Relaxed structures from a DFT study of interstitial H near the interface of amorphous SiO2 on β-Ga2O3(010)

They can include metastable forms and reference structures, such as a clean host or a free molecule. Learned potentials proposed many of the starting structures, and made any amorphous part.

A periodic cell (Ga64HO176Si40, net moment 1 μB), relaxed in r2SCAN:
281
Lattice="12.2476 0 0 -2.7362 11.2917 0 0 0 24.9266" pbc="T T T"
O 1.084 3.228 0.08
O 10.002 2.722 0.399
O 8.732 5.096 0.4
Ga 0.002 4.661 0.494
O 7.805 10.471 0.524
Ga 6.771 5.163 0.579
Ga 9.83 6.654 0.633
Ga 4.104 0.939 0.659
O 6.166 1.363 0.772
O 5.378 4.115 0.778
O 4.591 7.027 0.787
O 8.456 8.004 0.829
O 3.957 9.6 0.789
O 1.055 6.14 0.898
O 2.175 0.718 0.993
O 0.445 8.833 1.001
Ga 5.562 10.33 0.994
Ga -2.216 11.257 1.035
Ga 2.831 6.43 1.189
O -0.755 4.125 2.241
O -1.499 6.877 2.206
Ga 2.892 9.568 2.231
O -2.223 9.817 2.223
O -0.025 1.224 2.327
O 3.783 2.155 2.334
Ga 4.481 3.857 2.276
O 6.93 5.942 2.322
Ga 0.403 7.489 2.251
O 6.346 8.956 2.342
O 1.789 10.995 2.337
Ga 7.106 1.554 2.376
O 7.856 3.244 2.371
Ga 9.756 3.414 2.43
Ga 5.64 7.237 2.415
O 8.367 0.196 2.483
Ga 1.876 1.81 2.464
O 3.187 5.168 2.477
O 2.42 7.738 2.497
Ga 8.291 9.091 2.515
Ga -1.067 9.964 3.728
Ga 11.225 0.915 3.811
Ga 0.28 4.328 3.757
Ga 7.237 4.59 3.785
O 9.223 4.839 3.795
Ga 9.855 6.583 3.807
O 0.084 8.557 3.831
O 3.96 9.666 3.831
O 2.281 0.436 3.886
Ga 4.308 0.709 3.879
O 6.127 1.336 3.903
O 9.98 2.254 3.873
O 1.551 3.005 3.857
O 5.414 4.019 3.884
O 0.883 6.08 3.868
O 4.716 6.966 3.945
O 8.576 7.904 3.903
Ga 5.784 10.248 3.946
O 7.821 10.457 3.882
Ga 2.871 6.341 4.005
O -0.695 4.063 5.307
O -2.047 9.731 5.315
O -0.039 1.115 5.36
Ga 7.129 1.472 5.432
Ga 1.793 1.734 5.355
O 3.778 2.002 5.378
O 7.743 3.22 5.365
Ga 9.719 3.464 5.377
Ga 4.403 3.77 5.421
O 7.013 5.73 5.365
O -1.445 6.76 5.363
Ga 0.386 7.38 5.378
O 2.369 7.644 5.428
O 6.339 8.869 5.386
Ga 8.355 9.131 5.41
Ga 2.981 9.41 5.36
O 1.744 10.765 5.394
O 8.339 0.095 5.458
O 3.153 5.123 5.455
Ga 5.78 7.079 5.451
O 9.962 2.21 6.832
O 1.562 2.899 6.844
Ga 0.334 4.259 6.814
O 9.228 4.741 6.84
O 2.298 0.375 6.9
Ga 4.271 0.627 6.93
Ga 11.205 0.878 6.879
O 6.086 1.214 6.928
Ga 7.222 4.506 6.875
O 0.908 6.016 6.908
Ga 9.773 6.518 6.877
O 8.568 7.904 6.86
O 0.145 8.507 6.933
O 3.957 9.576 6.921
Ga -1.049 9.889 6.866
Ga 5.807 10.145 6.92
O 7.84 10.416 6.892
O 5.375 3.932 6.984
Ga 2.923 6.28 6.985
O 4.782 6.87 6.976
Ga 1.791 1.693 8.308
O 7.74 3.097 8.34
Ga 9.75 3.341 8.336
O -0.665 3.96 8.32
O 8.314 0.055 8.428
O -0.01 1.001 8.4
O 7.108 5.691 8.397
O -1.482 6.649 8.421
O 2.354 7.593 8.439
O 6.329 8.833 8.409
Ga 8.338 9.093 8.365
O -2.056 9.64 8.396
Ga 7.052 1.381 8.481
O 3.766 1.986 8.48
O 3.143 5.08 8.479
Ga 5.834 7.018 8.509
Ga 0.362 7.253 8.45
Ga 2.951 9.36 8.459
O 1.723 10.732 8.493
Ga 4.441 3.777 8.615
O 10.088 2.1 9.844
O 1.454 2.768 9.831
O 9.336 4.573 9.766
O 8.524 7.806 9.778
Ga 0.29 4.181 9.852
Ga 7.375 4.37 9.883
O 0.894 5.904 9.945
Ga 9.728 6.397 9.917
Ga 5.798 10.148 9.872
O 7.818 10.364 9.885
O 2.267 0.19 9.981
Ga 4.207 0.67 9.995
Ga 11.27 0.751 9.955
O 6.027 1.202 10.011
Ga 2.894 6.302 9.981
O 4.788 6.9 9.997
O -0.055 8.235 10.044
O 3.941 9.618 9.984
Ga -1.081 9.708 9.957
O 5.523 4.118 10.085
O 7.866 3.109 11.245
Ga 1.768 1.629 11.282
Ga 9.738 3.2 11.318
O 2.386 7.558 11.342
Ga 8.128 8.751 11.322
O 3.614 1.859 11.42
O -0.634 3.812 11.438
O 3.49 5.082 11.358
O 7.257 5.731 11.373
Ga 5.323 5.754 11.35
O 9.905 9.58 11.407
O 8.182 0.126 11.493
O 6.305 9.15 11.515
O 0.055 0.824 11.617
Ga 7.006 1.556 11.554
Ga 3.065 9.214 11.586
O 9.874 6.169 11.721
Ga 0.589 7.156 11.665
O 1.61 10.388 11.817
Ga 3.466 3.512 12.165
Si 8.423 6.24 12.483
Si -2.256 10.767 12.513
O 1.661 3.154 12.558
Si 5.566 10.174 12.586
O -0.042 8.497 12.743
Si 0.314 4.125 12.788
O 0.61 5.675 12.783
O 9.822 2.311 12.908
O 8.142 7.768 12.854
O -0.709 11.073 12.883
O 5.935 1.531 12.982
O 4.15 9.575 12.988
Si 0.544 9.952 12.999
O 5.154 6.285 13.106
O 4.639 3.761 13.686
O 9.039 10.428 13.729
O 8.491 5.264 13.761
O 6.439 10.639 13.839
O -0.372 3.463 14.087
Si 5.747 2.533 14.183
Si 10.537 2.564 14.315
Si 4.589 5.401 14.283
O 1.056 10.007 14.537
O 7.094 3.248 14.623
O 3.04 5.569 14.744
Si 7.79 10.876 14.682
O 10.809 1.128 15.036
Si 8.298 4.256 15
O 9.611 3.408 15.33
O 5.042 1.795 15.41
O 5.541 5.419 15.555
O 1.326 7.507 15.585
Si 1.253 9.12 15.875
Si 2.39 6.349 16.022
O 7.685 9.955 15.991
O 7.956 5.036 16.363
O 6.993 7.437 16.392
O 2.651 9.566 16.549
Si 6.629 5.9 16.645
O 3.647 7.133 16.701
O 5.181 9.316 16.68
Si 6.742 8.956 16.839
Si 4.581 1.991 16.93
O 3.05 1.492 17.009
O 0.123 9.444 16.992
O 1.738 5.258 17.052
Si 3.812 8.67 17.21
O 4.697 3.549 17.37
O 5.471 1.124 17.966
O 6.109 5.584 18.15
O 0.784 1.848 18.283
O 10.478 1.903 18.263
Si 2.312 1.379 18.441
O 7.912 1.835 18.407
O 7.033 9.035 18.409
O -0.51 5.305 18.47
Si 1.103 5.443 18.551
Si -0.034 9.654 18.595
O 8.905 10.838 18.557
Si 5.279 4.308 18.695
O 3.673 8.58 18.828
Si 11.741 1.129 18.897
O 9.34 4.143 18.94
O 1.528 6.95 18.93
Si 9.216 2.533 19.043
O -0.455 11.159 18.956
Si 6.467 1.668 19.123
O -1.185 8.634 19.064
Si 7.906 9.889 19.431
O 3.087 2.323 19.49
O 6.104 3.201 19.548
Si 10.505 5.111 19.504
O 1.305 9.42 19.475
Si 2.316 8.168 19.627
O 1.598 4.441 19.738
O 4.104 4.785 19.689
O 9.816 6.513 19.88
Si 10.119 8.054 20.215
Si 2.978 3.751 20.26
O 8.736 8.853 20.332
O 6.411 0.674 20.382
O 6.972 10.792 20.392
O 11.648 1.209 20.527
O 9.228 2.11 20.619
O 11.145 4.47 20.847
Si 10.157 0.881 21.154
O 2.602 7.751 21.151
O -1.428 8.219 21.665
Si 5.718 0.351 21.818
O 4.224 0.954 21.825
O 3.204 3.422 21.828
O 3.153 10.064 22.107
Si -0.984 4.224 22.408
Si 2.863 8.54 22.539
O 10.025 0.707 22.705
Si 3.425 2.043 22.755
O -0.302 2.832 22.786
O 6.563 1.119 22.953
O 1.904 1.498 22.973
O 9.76 4.212 23.043
O -0.05 5.332 23.175
O 4.155 7.769 23.206
Si -1.816 8.551 23.186
H -0.508 6.186 23.364
O 8.87 9.075 23.361
O 1.587 8.386 23.523
Si 0.74 2.16 23.838
O -0.808 9.638 23.806
O -1.695 7.154 23.991
O 6.427 6.311 24.079
O 4.071 2.247 24.192
O 7.657 3.065 24.209
Si 5.319 7.451 24.251
Si 7.1 1.527 24.374
Si 9.099 3.756 24.422
O 6.263 8.835 24.386
O -0.135 0.898 24.477
Ga 10.234 0.942 24.458
Si 0.712 9.434 24.471
O 1.516 10.796 24.452
Si 7.878 9.04 24.617
O 8.396 0.57 24.772

A periodic cell (Ga64HO176Si40, net moment 1 μB), relaxed in r2SCAN:
281
Lattice="12.2476 0 0 -2.7362 11.2917 0 0 0 24.9266" pbc="T T T"
O 1.215 2.968 0.067
O 1.581 5.907 0.195
O 10 2.74 0.363
Ga 0.283 4.467 0.429
O 8.829 5.121 0.394
O 7.605 10.505 0.511
Ga 6.754 5.046 0.565
Ga 9.77 6.778 0.619
Ga 4.107 0.85 0.691
O 6.104 1.379 0.823
O 5.189 4.245 0.772
O 4.725 7.09 0.801
O 8.395 8.092 0.825
O 4.037 9.649 0.789
O 0.377 8.491 0.85
O 2.219 0.605 1.038
Ga 5.617 10.424 1.009
Ga -2.182 11.218 1.031
Ga 3.027 6.454 1.173
O -0.662 4.231 2.052
O -1.494 6.881 2.181
Ga 2.97 9.586 2.224
O -2.231 9.803 2.238
O -0.017 1.219 2.285
O 3.772 2.125 2.347
O 7.822 3.277 2.341
Ga 9.76 3.485 2.343
Ga 4.409 3.848 2.3
O 6.979 5.901 2.288
Ga 7.097 1.581 2.405
Ga 1.871 1.799 2.436
Ga 5.746 7.239 2.423
Ga 0.362 7.604 2.416
O 2.396 7.739 2.403
O 6.349 8.985 2.39
O 1.762 10.926 2.368
O 8.364 0.24 2.523
O 3.073 5.16 2.47
Ga 8.27 9.117 2.537
Ga 0.285 4.366 3.675
Ga 11.219 0.948 3.776
O 10.028 2.332 3.787
O 1.532 3.025 3.811
Ga 7.228 4.587 3.774
O 9.25 4.848 3.755
O 0.841 6.155 3.776
Ga 9.845 6.6 3.795
O 3.963 9.658 3.843
Ga -1.133 10.025 3.787
O 2.261 0.466 3.899
Ga 4.289 0.703 3.885
O 6.103 1.338 3.915
O 5.382 4.037 3.873
O 4.72 6.952 3.901
O 8.562 7.916 3.911
O 0.081 8.665 3.909
O 7.823 10.489 3.895
Ga 2.864 6.361 3.994
Ga 5.784 10.257 3.961
O -0.684 4.115 5.237
O -0.052 1.146 5.334
Ga 1.778 1.774 5.339
O 7.74 3.232 5.33
Ga 9.725 3.493 5.329
O 7.002 5.738 5.344
Ga 7.115 1.486 5.441
O 3.76 2.021 5.378
Ga 4.385 3.785 5.421
O 3.125 5.141 5.441
O -1.452 6.8 5.358
Ga 5.759 7.084 5.439
Ga 0.37 7.419 5.435
O 2.35 7.662 5.396
O 6.322 8.876 5.39
Ga 8.328 9.138 5.431
Ga 2.965 9.433 5.366
O -2.083 9.753 5.362
O 1.73 10.784 5.407
O 8.325 0.108 5.467
O 9.965 2.239 6.788
O 1.548 2.929 6.828
Ga 0.314 4.282 6.774
O 9.223 4.758 6.81
O 2.282 0.398 6.9
Ga 4.255 0.649 6.937
Ga 11.191 0.888 6.852
O 6.072 1.233 6.934
Ga 7.217 4.521 6.863
O 0.894 6.042 6.889
Ga 9.762 6.536 6.876
O 8.545 7.909 6.874
O 3.941 9.583 6.925
Ga -1.065 9.917 6.902
Ga 5.79 10.156 6.932
O 7.817 10.429 6.901
O 5.366 3.951 6.975
Ga 2.914 6.284 6.991
O 4.767 6.875 6.968
O 0.139 8.539 6.97
Ga 1.773 1.717 8.29
O 7.735 3.108 8.32
Ga 9.741 3.353 8.309
O -0.677 3.98 8.287
O 8.297 0.065 8.436
O -0.025 1.012 8.376
O 7.097 5.699 8.39
O -1.494 6.663 8.424
O 2.345 7.597 8.438
O 6.307 8.84 8.415
Ga 8.317 9.1 8.379
O -2.078 9.647 8.419
Ga 7.041 1.395 8.485
O 3.752 2 8.476
O 3.133 5.085 8.478
Ga 5.819 7.023 8.509
Ga 0.352 7.262 8.473
Ga 2.933 9.369 8.463
O 1.709 10.744 8.493
Ga 4.437 3.786 8.613
O 10.085 2.11 9.818
O 1.434 2.777 9.816
Ga 0.268 4.187 9.831
O 9.325 4.58 9.753
O 8.499 7.806 9.787
Ga 11.26 0.755 9.934
Ga 7.367 4.378 9.878
O 0.883 5.906 9.938
Ga 9.712 6.403 9.921
Ga 5.779 10.155 9.88
O 7.8 10.371 9.89
O 2.256 0.194 9.98
Ga 4.191 0.678 9.992
O 6.011 1.212 10.011
Ga 2.885 6.302 9.987
O 4.78 6.898 10.003
O 3.922 9.621 9.989
Ga -1.089 9.712 9.97
O 5.518 4.123 10.081
O -0.064 8.239 10.061
O 7.859 3.104 11.232
Ga 1.753 1.637 11.266
Ga 9.73 3.194 11.304
O 2.373 7.554 11.347
Ga 8.112 8.755 11.332
O 3.599 1.863 11.414
O -0.648 3.817 11.424
O 3.483 5.078 11.36
O 7.244 5.724 11.389
Ga 5.313 5.755 11.365
O 9.893 9.58 11.406
O 8.161 0.127 11.496
O 6.289 9.153 11.522
O 0.045 0.828 11.602
Ga 6.988 1.56 11.555
Ga 3.046 9.215 11.589
O 9.858 6.165 11.725
Ga 0.575 7.156 11.675
O 1.589 10.382 11.821
Ga 3.453 3.51 12.17
O 1.646 3.154 12.546
Si 8.412 6.241 12.494
Si -2.268 10.774 12.502
Si 5.544 10.176 12.591
Si 0.299 4.122 12.776
O 0.595 5.672 12.782
O -0.063 8.492 12.753
O 9.818 2.297 12.892
O 8.127 7.77 12.86
O -0.726 11.071 12.887
O 5.91 1.517 12.979
O 4.131 9.572 12.992
Si 0.524 9.948 13.002
O 5.133 6.258 13.132
O 4.612 3.734 13.704
O 9.013 10.43 13.704
O 8.488 5.285 13.788
O 6.411 10.648 13.845
O -0.383 3.451 14.074
Si 5.739 2.519 14.184
Si 10.529 2.55 14.302
Si 4.565 5.371 14.307
O 1.043 9.998 14.537
O 7.095 3.246 14.572
Si 7.775 10.868 14.67
O 3.013 5.532 14.768
O 10.797 1.117 15.035
Si 8.292 4.242 14.997
O 9.605 3.394 15.317
O 5.083 1.785 15.439
O 5.517 5.376 15.582
O 1.31 7.488 15.592
Si 1.25 9.104 15.868
Si 2.361 6.321 16.04
O 7.695 9.912 15.954
O 7.933 4.97 16.386
O 7.005 7.383 16.369
O 2.66 9.549 16.521
O 5.191 9.266 16.603
Si 6.62 5.857 16.658
O 3.626 7.103 16.706
Si 6.749 8.908 16.791
Si 4.641 1.956 16.967
O 0.135 9.437 16.995
O 3.123 1.419 17.056
O 1.698 5.243 17.08
Si 3.824 8.65 17.171
O 4.717 3.513 17.421
O 5.577 1.111 17.983
O 6.111 5.565 18.172
O 0.835 1.815 18.313
O 10.549 1.979 18.343
O 7.026 9 18.362
Si 2.357 1.33 18.475
O 7.995 1.882 18.493
O 8.871 10.843 18.482
O -0.481 5.314 18.644
Si 1.133 5.418 18.612
Si -0.015 9.621 18.599
Si 5.303 4.283 18.738
O 3.718 8.596 18.792
Si 11.776 1.107 18.912
O 1.616 6.91 18.971
O -0.447 11.114 18.997
O -1.16 8.592 19.053
Si 6.539 1.666 19.165
Si 9.293 2.557 19.169
O 9.425 4.163 19.203
Si 7.892 9.88 19.366
O 3.141 2.272 19.52
O 1.339 9.393 19.458
O 6.132 3.184 19.597
Si 2.38 8.168 19.609
O 4.135 4.748 19.744
Si 10.582 5.158 19.739
O 1.64 4.384 19.765
O 9.83 6.546 20.014
Si 10.132 8.102 20.24
Si 3.014 3.695 20.291
O 8.738 8.883 20.288
O 6.941 10.767 20.325
O 6.477 0.653 20.416
O 11.694 1.085 20.549
O 9.307 2.061 20.718
O -0.965 4.689 21.136
O 2.71 7.793 21.131
Si 10.193 0.778 21.173
O -1.419 8.381 21.665
Si 5.782 0.339 21.85
O 4.255 0.853 21.827
O 3.223 3.34 21.859
O 3.264 10.068 22.218
Si 2.937 8.523 22.547
Si 11.167 4.151 22.637
O 10.045 0.497 22.71
Si 3.431 1.935 22.742
O -0.32 2.727 22.798
O 1.908 1.356 22.891
O 9.567 3.926 22.927
O 6.551 1.22 22.966
O 4.152 7.667 23.239
Si -1.834 8.627 23.192
O 8.891 9.259 23.38
O 1.604 8.318 23.466
Si 0.75 1.995 23.775
O -0.771 9.668 23.82
O -0.557 5.044 23.866
O 10.402 7.234 23.963
O 6.457 6.2 24.054
O 4.056 2.115 24.191
Si 5.399 7.383 24.206
O 6.293 8.77 24.211
Ga 10.207 0.958 24.422
Si 7.021 1.599 24.422
O 7.515 3.186 24.383
Si 9.042 3.76 24.418
H 1.283 6.514 24.415
O -0.144 0.771 24.455
Si 0.718 9.332 24.454
Si 7.838 9.101 24.567
O 1.584 10.643 24.572
O 8.347 0.697 24.787

A periodic cell (Ga64HO176Si40, charge -1), relaxed in r2SCAN:
281
Lattice="12.2476 0 0 -2.7362 11.2917 0 0 0 24.9266" pbc="T T T"
O 9.98 2.713 0.379
O 8.694 5.092 0.407
H -1.237 5.179 0.353
Ga 6.778 5.169 0.58
Ga 9.906 6.591 0.607
O 7.745 10.478 0.555
Ga 4.101 0.958 0.669
O 6.161 1.4 0.778
O 5.376 4.13 0.79
O 1.167 6.218 0.823
O 4.633 7.054 0.805
O 8.465 8.013 0.841
O 3.985 9.619 0.807
O 2.178 0.765 1.016
O 0.472 8.855 1.034
Ga 5.6 10.349 0.988
Ga -2.201 11.28 1.059
Ga 2.899 6.48 1.214
O -1.489 6.925 2.218
Ga 2.902 9.589 2.234
O -2.214 9.838 2.236
Ga 4.492 3.874 2.294
O -0.82 4.113 2.319
O 6.926 5.94 2.342
Ga 0.412 7.487 2.259
O 1.798 11.017 2.344
O -0.017 1.234 2.362
Ga 7.114 1.565 2.378
O 3.785 2.178 2.365
O 7.869 3.251 2.397
Ga 9.774 3.396 2.449
Ga 5.661 7.25 2.443
O 6.353 8.964 2.38
O 8.371 0.207 2.489
Ga 1.867 1.85 2.487
O 3.209 5.194 2.491
O 2.434 7.758 2.527
Ga 8.308 9.076 2.505
Ga 0.234 4.331 3.741
Ga -1.058 9.978 3.734
Ga 11.213 0.926 3.83
Ga 7.243 4.606 3.8
Ga 9.867 6.577 3.799
O 0.102 8.578 3.846
O 3.964 9.684 3.843
O 2.287 0.454 3.904
Ga 4.308 0.732 3.88
O 6.131 1.349 3.91
O 9.927 2.221 3.922
O 1.555 3.036 3.887
O 5.42 4.03 3.907
O 9.195 4.853 3.867
O 0.883 6.089 3.865
O 8.587 7.906 3.913
Ga 5.794 10.255 3.942
O 7.83 10.457 3.899
Ga 2.866 6.346 4.016
O 4.715 6.98 3.965
O -0.7 4.068 5.338
O -2.042 9.742 5.324
O -0.039 1.126 5.379
Ga 7.136 1.478 5.435
Ga 1.787 1.758 5.36
O 3.781 2.015 5.403
O 7.731 3.228 5.407
Ga 9.713 3.477 5.384
Ga 4.405 3.782 5.437
O 6.997 5.739 5.397
O -1.439 6.77 5.368
Ga 0.385 7.394 5.374
O 2.368 7.652 5.449
O 6.341 8.875 5.409
Ga 8.359 9.138 5.404
Ga 2.98 9.42 5.362
O 1.743 10.776 5.399
O 8.337 0.095 5.468
O 3.156 5.135 5.474
Ga 5.771 7.09 5.472
Ga 0.331 4.269 6.826
O 2.298 0.386 6.919
Ga 4.269 0.64 6.924
Ga 11.198 0.89 6.889
O 6.086 1.221 6.935
O 9.953 2.218 6.856
O 1.564 2.913 6.864
Ga 7.218 4.513 6.888
O 9.224 4.751 6.873
O 0.907 6.025 6.929
Ga 9.776 6.525 6.874
O 8.573 7.913 6.866
O 0.144 8.516 6.944
O 3.952 9.583 6.931
Ga -1.049 9.9 6.871
Ga 5.806 10.148 6.92
O 7.841 10.425 6.909
O 5.368 3.942 7.009
Ga 2.916 6.292 6.996
O 4.774 6.882 7
Ga 1.785 1.703 8.314
Ga 9.747 3.356 8.345
O -0.666 3.968 8.34
O 8.31 0.058 8.437
O -0.015 1.01 8.415
O 7.734 3.105 8.369
O 7.098 5.694 8.422
O -1.486 6.658 8.428
O 6.327 8.838 8.424
Ga 8.338 9.101 8.363
O -2.057 9.65 8.405
Ga 7.052 1.387 8.484
O 3.762 2 8.499
O 3.136 5.093 8.5
Ga 5.829 7.025 8.526
Ga 0.356 7.264 8.454
O 2.348 7.604 8.461
Ga 2.944 9.371 8.463
O 1.719 10.746 8.498
Ga 4.434 3.791 8.632
O 1.453 2.774 9.846
O 9.333 4.579 9.789
O 8.52 7.814 9.783
O 10.08 2.105 9.859
Ga 0.289 4.187 9.867
Ga 7.368 4.374 9.898
Ga 9.723 6.404 9.922
Ga 5.79 10.149 9.874
O 7.815 10.369 9.903
O 2.265 0.195 9.996
Ga 4.202 0.69 9.986
Ga 11.262 0.758 9.963
O 6.024 1.211 10.017
O 0.886 5.912 9.969
Ga 2.887 6.316 9.993
O 4.783 6.91 10.017
O 3.93 9.625 9.994
Ga -1.083 9.714 9.964
O 5.514 4.124 10.111
O -0.057 8.242 10.054
Ga 1.766 1.629 11.291
O 7.857 3.12 11.269
Ga 9.732 3.207 11.328
Ga 8.12 8.764 11.321
O 3.612 1.86 11.432
O 3.479 5.093 11.376
O 7.253 5.741 11.389
Ga 5.316 5.759 11.364
O 2.38 7.562 11.364
O 9.903 9.585 11.416
O 8.174 0.132 11.497
O -0.638 3.816 11.454
O 6.294 9.154 11.521
O 0.05 0.83 11.629
Ga 6.999 1.563 11.559
Ga 3.056 9.22 11.595
O 9.87 6.187 11.73
Ga 0.581 7.154 11.674
O 1.601 10.385 11.838
Ga 3.46 3.516 12.165
Si 8.42 6.255 12.491
Si -2.262 10.771 12.521
O 1.658 3.155 12.571
Si 5.556 10.181 12.588
Si 0.311 4.125 12.802
O 0.602 5.676 12.802
O -0.056 8.492 12.755
O 9.819 2.315 12.918
O 8.136 7.785 12.858
O -0.717 11.073 12.896
O 5.932 1.529 12.992
O 4.144 9.581 12.996
Si 0.533 9.947 13.011
O 5.147 6.285 13.123
O 4.629 3.758 13.691
O 9.032 10.437 13.739
O 8.491 5.283 13.775
O 6.43 10.652 13.838
O -0.374 3.46 14.102
Si 5.741 2.535 14.189
Si 10.53 2.567 14.326
Si 4.573 5.395 14.291
O 7.09 3.258 14.615
O 1.038 10.004 14.55
O 3.023 5.562 14.747
Si 7.778 10.88 14.686
Si 8.29 4.265 15.005
O 10.795 1.131 15.05
O 9.604 3.417 15.335
O 5.042 1.8 15.42
O 5.52 5.403 15.567
O 1.308 7.501 15.583
Si 1.23 9.111 15.884
Si 2.368 6.341 16.024
O 7.664 9.946 15.983
O 7.938 5.034 16.37
O 6.968 7.428 16.379
O 2.627 9.559 16.561
Si 6.609 5.894 16.651
O 3.625 7.125 16.703
O 5.153 9.306 16.658
Si 6.714 8.948 16.827
Si 4.577 1.984 16.942
O 3.052 1.467 17.019
O 1.709 5.252 17.047
O 0.098 9.427 16.997
Si 3.792 8.662 17.214
O 4.679 3.543 17.38
O 5.481 1.125 17.97
O 6.087 5.583 18.155
O 0.775 1.815 18.283
O 10.478 1.901 18.292
Si 2.305 1.356 18.449
O 7.916 1.827 18.446
O 6.993 9.025 18.395
O -0.533 5.313 18.475
O 8.882 10.813 18.535
Si 1.081 5.432 18.555
Si -0.058 9.627 18.604
Si 5.26 4.304 18.705
O 3.662 8.573 18.83
Si 11.732 1.098 18.905
O 1.537 6.928 18.941
O 9.321 4.137 18.958
O -0.466 11.136 18.965
Si 6.463 1.668 19.143
Si 9.22 2.526 19.086
O -1.211 8.607 19.055
Si 7.883 9.866 19.416
O 3.079 2.307 19.491
Si 10.502 5.089 19.535
O 1.287 9.396 19.473
O 6.093 3.203 19.553
Si 2.31 8.155 19.64
O 1.579 4.411 19.718
O 4.082 4.777 19.693
O 9.841 6.491 19.961
Si 10.11 8.051 20.242
Si 2.956 3.736 20.262
O 8.698 8.808 20.299
O 6.386 0.678 20.399
O 6.951 10.776 20.368
O 11.654 1.144 20.534
O 9.244 2.084 20.656
O 11.145 4.366 20.817
Si 10.162 0.836 21.174
O 2.609 7.757 21.162
O -1.439 8.334 21.662
Si 5.696 0.352 21.84
O 4.196 0.939 21.837
O 3.187 3.41 21.826
O 3.155 10.066 22.115
Si -0.936 4.217 22.398
Si 2.863 8.543 22.556
O 10.017 0.576 22.713
Si 3.389 2.032 22.76
O -0.441 2.716 22.788
O 1.864 1.488 22.945
O 6.53 1.137 22.966
O 0.111 5.239 23.022
O 9.799 4.266 23.059
O 4.153 7.77 23.222
Si -1.82 8.575 23.205
O 8.876 9.16 23.379
O 1.596 8.406 23.543
Si 0.69 2.149 23.808
O -0.8 9.651 23.842
O 10.479 7.184 23.967
O 6.41 6.29 24.063
O 4.035 2.253 24.194
O 7.659 3.083 24.174
Si 5.338 7.455 24.248
Ga 10.226 0.968 24.445
Si 7.096 1.555 24.375
Si 9.108 3.776 24.409
O 6.278 8.827 24.373
O -0.14 0.883 24.507
Si 0.715 9.443 24.492
O 1.519 10.808 24.474
Si 7.89 9.052 24.631
O 8.38 0.591 24.766
Ga 0.263 4.929 24.832
O 1.068 3.27 24.912
